Compound & Symmetry & Case & Theory & Remark & Formation energy [eV] \\
\hline
Ac1 Na1 Te2 & R-3m, No. 166 & neutral Li interstitial, 28-site supercell, all Δμ = 0 relative to the elemental phases & SCAN+rVV10 & doubtful: it includes the strain energy of another functional's geometry & -0.04 \\